First-principles data

PBEsol+SOC predicts that the actinium copper fluoride AcCuF6 in C2/m has a net magnetic moment μ of 0.00 Bohr magnetons per atom.
r2SCAN meta-GGA gives Mo3SSe3Te2 in P3m1 (on the lattice of Zr3SSe3Te2) a net magnetic moment μ of 0.67 Bohr magnetons per atom.
HISS gives chromium monogermanide in P2_13 ((001) biaxial strain, ε = +0.5%) a net magnetic moment μ of 1.95 Bohr magnetons per atom.
r2SCAN meta-GGA gives the strontium copper fluoride SrCu2F6 in P-31m (keeping the SrNi2F6 lattice) a net magnetic moment μ of 0.22 Bohr magnetons per atom.
HSE06 hybrid DFT predicts that the cadmium manganese sulfide Cd2MnS3 in P6_3mc (keeping the Cd2ZnS3 lattice) has a net magnetic moment μ of 0.83 Bohr magnetons per atom.
DFT (PBEsol) gives Ta2Fe2Ir3Rh in Fmmm a net magnetic moment μ of 0.28 Bohr magnetons per atom.
AM05 predicts that intermetallic MnPt2 in Immm (remark: not the ground state) has a net magnetic moment μ of 1.22 Bohr magnetons per atom.
DFT-LDA predicts that intermetallic CrMn2Ru in Fm-3m (keeping the CrMn2Ni lattice) (remark: doubtful: a control may not isolate what it is meant to, or may not be quite as described) has a net magnetic moment μ of 0.00 Bohr magnetons per atom.
r2SCAN+SOC gives Sr2Li2CoO2S2 in I4/mmm (uniaxially strained by +1.5% along [001]) a net magnetic moment μ of 0.25 Bohr magnetons per atom.
EV93 predicts that Na2Fe2OTe2 in I4/mmm (on the lattice of Na2Fe2OSe2) has a net magnetic moment μ of 1.09 Bohr magnetons per atom.
HSE06 hybrid DFT predicts that intermetallic Co3Ni in Pm-3m has a net magnetic moment μ of 1.55 Bohr magnetons per atom.
DFT-LDA predicts that intermetallic NiPtAu2 in P2/m has a net magnetic moment μ of 0.10 Bohr magnetons per atom.